According to HSE06, MgCd2SnS4 [Imm2] has an optical absorption threshold at 10 per micron of 2.447 eV, a reflectance R at λ = 589 nm of 24.05 %, a refractive index at 589 nm of 2.889, an imaginary part of the refractive index at 589 nm of 0.301, a refractive index at 193 nm of 1.787 and an imaginary part of the refractive index at 193 nm of 1.660.
At the HSEsol level, orthorhombic Mn3Ga2Si [Cmmm, orthorhombic] (on the lattice of Mn3Al2Si) shows a net spin moment of 1.80 Bohr magnetons per atom.
According to M06, InGa3Te2Se2 [Cm] (-3% uniaxial strain along [010]) has a calculated minimum direct band gap of 1.599 eV.
At the r2SCAN+rVV10 level, C6H2F4O2 [P21/c] shows an atomic volume of 10.1 Å^3/atom.
According to r2SCAN+D3(BJ), V3NbW2Ag2 [Pmm2] (at 3 GPa) has a DOS near E_F (about ±0.2 eV) of 0.985 states/eV per atom.
According to rVV10, monoclinic C2H2Cl4 [P21/c, monoclinic] has a softest optical mode frequency at q = 0 (negative if unstable) of 11.06 cm^-1.
At the MACE-MPA-0 (machine-learned potential) level, RePd5 [Cmmm] shows an atomic volume of 15.2 Å^3/atom.
According to mBEEF, V2NbSe4Te2 [P-6m2] (remark: doubtful: it includes the strain energy of another functional's geometry) has a ΔH_f of -0.60 eV atom⁻¹.
According to evGW@r2SCAN, trigonal HfSn4S4Se6 [P3m1, trigonal] (-1% biaxial strain in the (0001) plane) has a calculated minimum direct band gap of 1.807 eV and a median optical transition energy of 5.788 eV.
At the SCAN level, monoclinic Zr4SnS10 [C2/m, monoclinic] (remark: doubtful: it includes the strain energy of another functional's geometry) shows a ΔH_f of -1.52 eV atom⁻¹.
According to r²SCAN, tetragonal Nb4Ga3 [I4/mmm, tetragonal] has a theoretical density of 8.047 g/cm3, an average nearest-neighbor distance of 2.798 Å, a cell parameter a of 3.457 Å, a c of 20.05 Å and an average Ga-site bond length (10 nearest neighbors) of 2.844 Å.
At the SevenNet-l3i5 (machine-learned potential) level, cubic Sr2AlNbO6 [Fm-3m, cubic] shows an atomic volume of 12.2 Å^3/atom.
At the optB88-vdW level, rhombohedral Hf2Zr2C3O [R-3m, rhombohedral] (remark: doubtful: it includes the strain energy of another functional's geometry) shows a ΔH_f of -1.60 eV atom⁻¹.
At the HSE12 level, tetragonal TiCuSiP [P4/nmm, tetragonal] shows a calculated band gap of 0.00 eV.
According to Stillinger-Weber (force field), orthorhombic Hg4SSeTe2 [Fmm2, orthorhombic] has an atomic volume of 30.0 Å^3/atom.
At the r²SCAN level, cubic WCo4Al [F-43m, cubic] (remark: doubtful) shows a net spin moment of 0.90 Bohr magnetons per atom.
According to HSE06, CdHg3Zn4S8 [P3m1] has a calculated minimum direct band gap of 1.298 eV.
According to HSE06, hexagonal Sc4ZnC2Pb [P-6m2, hexagonal] has an atomic volume of 18.2 Å^3/atom.
At the HSE06+D3 level, triclinic IF3 [P-1, triclinic] shows a mean distance between the F site and its first-shell neighbors of 2.087 Å.
According to GGA-PBEsol, trigonal MnAs2O6 [P-31m, trigonal] has a ΔH_f of -1.38 eV atom⁻¹.
At the GGA-PBEsol level, rhombohedral Nb4Mo2Co7 [R3m, rhombohedral] shows a cell parameter a of 4.766 Å, a c of 25.49 Å, a theoretical density of 9.694 g/cm3, an average nearest-neighbor distance of 2.476 Å, a minimum first-shell distance around Nb of 2.552 Å and a longest Nb bond length in the first coordination shell of 3.048 Å.
According to PET-OMAD-S (machine-learned potential), HfVMoGa4 [I-4m2] has a C44 of 76.03 GPa, a VRH Poisson's ratio of 0.253, an aggregate compressional wave velocity V_P of 5.240 km s⁻¹, an aggregate shear-wave velocity V_S of 3.012 km s⁻¹ and a Debye temperature from elastic constants of 401.5 K.
At the PBEsol+D3 level, rhombohedral CsRb2Au3Sb2 [R-3m, rhombohedral] shows a calculated minimum direct band gap of 0.965 eV.
According to MACE-MPA-0 (machine-learned potential), monoclinic Sn5Se6 [C2/m, monoclinic] has a VRH shear modulus G of 16.25 GPa, a Young's modulus E in the Hill approximation of 41.39 GPa, a VRH Poisson's ratio of 0.273, an aggregate compressional wave velocity V_P of 3.013 km s⁻¹, an aggregate shear-wave velocity V_S of 1.683 km s⁻¹ and a Debye temperature from elastic constants of 183.5 K.